SnZr2MoS8 [C2/m], neutral Zr-site vacancy, 24-atom simulation cell, with respect to the elemental phases | BLYP | defect formation enthalpy ΔH_f: 7.0 eV